First-principles data

| Crystal | Case | Method | Remark | Electric quadrupole coupling constant C_Q of the O-17 nucleus [MHz] |
|---|---|---|---|---|
| InGaZnO4 (amorphous, low density, 4.75 g/cm³) | O atom (bonded to 1 In and 2 Zn; 2.92 Å from the defect) at interstitial H (charge -1; as H on metal; nearest metals Ga at 1.6 Å, In at 2.2 Å, Zn at 3.5 Å, Zn at 3.8 Å and In at 4.0 Å) | HSE06 on r²SCAN geometries | such values missed their lab check; a learned potential made the glass; usually not the lowest form at this charge | 3.20 |